Calculated properties

r²SCAN gives CsAuZnSe2 (Cmme) a theoretical band-gap energy of 2.24 eV.